{"compound": "diamond cubic Si", "space_group": "Fd-3m", "system": "C on Si's site next to interstitial Na, net spin 0 μB at charge +1 and 1 μB at charge 0", "method": "HISS + one-dimensional multiphonon theory with HSE06 coupling", "remark": "one charge is never the lowest (negative U); the pair isn't bound at some charges; one vibration describes it poorly; from an extrapolated curve; other routes probably dominate; such values missed their lab check badly, and real capture can be far faster", "electron capture cross section by direct multiphonon emission at room temperature for the defect in charge state +1 [cm²]": 2.2e-19}
{"compound": "wurtzite GaN", "system": "nitrogen–iron complex (N_i–Fe_Ga), total magnetic moment 3 μB for q = +1 and 4 μB for q = 0, metastable configuration at q = +1", "method": "HSE06 + one-dimensional multiphonon theory", "remark": "may be a broken-symmetry spin state; such values missed their lab check badly, and real capture can be far faster", "σ_p (direct multiphonon, 300 K, q = 0) [cm²]": 3.4e-19, "σ_p (direct multiphonon, 150 K, q = 0) [cm²]": 2e-19, "σ_p (direct multiphonon, 450 K, q = 0) [cm²]": 7.5e-19, "nonradiative hole capture coefficient at room temperature, direct multiphonon emission, for a centre initially in charge state 0 [cm³/s]": 3.4e-12, "apparent activation energy E_σ for hole capture at charge 0, from the cross-section near 300 K [eV]": 0.04}
{"compound": "α-Al2O3", "space_group": "#167", "system": "cobalt-on-aluminum substitution (CoAl), total magnetic moment 0 μB for q = 0 and 1 μB for q = -1, metastable configuration at q = -1", "method": "HSE06 + one-dimensional multiphonon theory", "remark": "a lower electronic state was found; a real capture probably passes through an excited state; other routes probably dominate; such values missed their lab check badly, and real capture can be far faster", "σ_p (direct multiphonon, 300 K, q = -1) [cm²]": 2.1e-24, "σ_p (direct multiphonon, 150 K, q = -1) [cm²]": 1.6e-24, "σ_p (direct multiphonon, 450 K, q = -1) [cm²]": 7.4e-24, "nonradiative hole capture coefficient at room temperature, direct multiphonon emission, for a centre initially in charge state -1 [cm³/s]": 1.7e-17, "apparent activation energy E_σ for hole capture at charge -1, from the cross-section near 300 K [eV]": 0.05}
{"compound": "4H-SiC", "space_group": "#186", "system": "complex of a vanadium-on-silicon substitution and a gallium-on-silicon substitution, on a hexagonal Si lattice site and a quasi-cubic Si lattice site, respectively, total spin moment 1 μB in the -1 charge state and 2 μB in the -2 charge state", "method": "r2SCAN + one-dimensional multiphonon theory with HSE06 coupling", "remark": "the pair isn't bound at some charges; such values missed their lab check badly, and real capture can be far faster", "electron capture cross section by direct multiphonon emission at room temperature for the defect in charge state -1 [cm²]": 3.1e-18}
{"compound": "monoclinic HfO2", "space_group": "#14", "system": "hydrogen–barium complex (H_i–Ba_Hf), net spin moment: 0 μB for charge +1, 1 μB for charge 0", "method": "HISS + one-dimensional multiphonon theory with HSE06 coupling", "remark": "a lower electronic state was found; one charge is never the lowest (negative U); the carrier changes its orbital on the way; the host also self-traps holes; such values missed their lab check badly, and real capture can be far faster", "σ_p (direct multiphonon, 300 K, q = 0) [cm²]": 3.5e-17}
{"compound": "beta-Ga2O3", "space_group": "C2/m", "system": "Zr on Ga's site next to a vacancy of Ga, on the Ga site with 4 O neighbours at a mean 1.84 Å and the Ga site with 6 O neighbours at a mean 2.00 Å, net spin 1 μB at charge -1 and 0 μB at charge -2, in a metastable form at charge -1 and -2", "method": "r2SCAN + one-dimensional multiphonon theory with HSE06 coupling", "remark": "one charge is never the lowest (negative U); such values missed their lab check badly, and real capture can be far faster", "electron capture cross section by direct multiphonon emission at room temperature for the defect in charge state -1 [cm²]": 1.7e-18}
{"compound": "HfZrO4", "space_group": "#7", "system": "carbon-on-oxygen substitution (CO), O site, CN = 2 Hf + 2 Zr, ⟨d⟩ = 2.19 Å, M = 1 μB (q = +3) and 0 μB (q = +2)", "method": "HSE06 + one-dimensional multiphonon theory", "remark": "it has rearranged away from the named sites; other routes probably dominate; such values missed their lab check badly, and real capture can be far faster", "electron capture cross section by direct multiphonon emission at room temperature for the defect in charge state +3 [cm²]": 9.7e-20, "electron capture cross section by direct multiphonon emission at 150 K for the defect in charge state +3 [cm²]": 1.8e-20, "electron capture cross section by direct multiphonon emission at 450 K for the defect in charge state +3 [cm²]": 6.6e-19, "nonradiative electron capture coefficient at room temperature, direct multiphonon emission, for a center initially in charge state +3 [cm³/s]": 8.4e-13, "apparent activation energy for thermally activated electron capture, from σ_n(T) near 300 K, capture at charge +3 [eV]": 0.10}
{"compound": "InGaZnO4", "space_group": "#10", "system": "fluorine–fluorine complex (F_i–F_O), cation-ordered cell, O site with 2 Ga + 2 Zn neighbours and average bond length 1.99 Å, M = 1 μB at charge +1, M = 0 μB at charge 0", "method": "HSE06 + one-dimensional multiphonon theory", "remark": "other routes probably dominate; such values missed their lab check badly, and real capture can be far faster", "electron capture cross section by direct multiphonon emission at room temperature for the defect in charge state +1 [cm²]": 2.6e-17, "electron capture cross section by direct multiphonon emission at 150 K for the defect in charge state +1 [cm²]": 8.3e-18, "electron capture cross section by direct multiphonon emission at 450 K for the defect in charge state +1 [cm²]": 4.7e-17, "nonradiative electron capture coefficient at room temperature, direct multiphonon emission, for a center initially in charge state +1 [cm³/s]": 6e-10, "apparent activation energy for thermally activated electron capture, from σ_n(T) near 300 K, capture at charge +1 [eV]": 0.04}